Task: estimate the HSE06 + spin-orbit coupling result for holes in strontium amide (Sr(NH2)2) in I4_1/amd.
Answer: maximum power factor divided by relaxation time at room temperature 41 ×10¹⁰ W/(m K² s), maximum power factor divided by relaxation time at 600 K 70 ×10¹⁰ W/(m K² s) and maximum power factor divided by relaxation time at 900 K 82 ×10¹⁰ W/(m K² s)

Task: estimate the r2SCAN+U and PBEsol+U result for Sr3TiMo2O9 (strontium titanium molybdenum oxide) in C2.
Answer: high-frequency dielectric constant 7.97, lattice contribution to the permittivity ε_latt 33.3, optical index n 2.82, birefringence Δn 0.452, normal-incidence reflectivity from ε∞ 0.227 and αe 31.6 Å³ per formula unit

Task: estimate the r2SCAN + spin-orbit coupling result for conduction-band electrons in BaAgAuSiTe4 in C2 (remark: The undoped crystal's own electrons and holes change the coefficient by 10 μV/K or more up to 10¹⁸ per cm³ at 300 K, up to 10¹⁹ at 600 K and up to 10²⁰ at 900 K, and the second set's often at heavier doping and lower temperature too. Those values, of which some even have their sign reversed, hang on the gap, and on giving electrons and holes the same relaxation time. r2SCAN usually makes a gap too narrow. HSE06 gives these bands a gap of 0.44 eV).
Answer: maximum PF/τ at 600 K with a Seebeck coefficient of at least 100 μV/K in magnitude 10 ×10¹⁰ W/(m K² s) and maximum PF/τ at 900 K with a Seebeck coefficient of at least 100 μV/K in magnitude 16 ×10¹⁰ W/(m K² s)

Task: estimate the r²SCAN result for the Zn 2p core level of MgZn3O4 in Pmn21 (reference: zinc, in space group 194).
Answer: binding energy relative to the valence band maximum 1019.72 eV, core-level shift -2.08 eV, core-level shift in the initial-state approximation -4.23 eV and BE shift due to core-hole screening 2.14 eV

Q: What does r2SCAN+rVV10 give for MnGe2Te4 in R-3m?
A: The u_rms,∥c(Mn, 298 K) is 0.108 Å, the rms thermal displacement of Mn atoms normal to the c axis at 298 K is 0.105 Å, the u_rms,∥c(Ge, 298 K) is 0.129 Å, the rms thermal displacement of Ge atoms normal to the c axis at 298 K is 0.118 Å, the u_rms,∥c(Te, 298 K) is 0.117 Å and the rms thermal displacement of Te atoms normal to the c axis at 298 K is 0.108 Å.

Q: What does HSE06 + spin-orbit coupling give for holes in CoAs2 in P21/c?
A: The thermopower S with 1e+18 carriers/cm³ at room temperature is 446 μV/K, the thermopower S with 1e+19 carriers/cm³ at room temperature is 263 μV/K, the thermopower S with 1e+20 carriers/cm³ at room temperature is 112 μV/K and the thermopower S with 1e+21 carriers/cm³ at room temperature is 46 μV/K.

Task: estimate the r2SCAN+rVV10 result for cadmium(II) sulfide (CdS) in R3m (300 K).
Answer: frequency at which the normalised accumulated lattice thermal conductivity reaches 50% 36 1/cm and frequency at which the normalised accumulated lattice thermal conductivity reaches 90% 75 1/cm

Q: What does r2SCAN+rVV10 give for Rb2PdP2 in Cmcm (at 300 K)?
A: The frequency below which phonons contribute 50% of κL in 100 nm grains is 42 1/cm and the frequency below which phonons contribute 90% of κL in 100 nm grains is 129 1/cm.